NaBiSeS in I41md, no. 109 by PBE+D3 (remark: doubtful: it includes the strain energy of another functional's geometry) => ΔH_mix relative to NaBiS2 (I41/amd) and NaBiSe2 (I41/amd) 10.22 meV/atom
ordered NaBiSe0.5S1.5 in Imm2, no. 44 by SevenNet-l3i5 (machine-learned potential) (remark: doubtful: the cell and its end members may not have kept one structure) => ΔH_mix relative to NaBiS2 (I41/amd) and NaBiSe2 (I41/amd) 8.047 meV/atom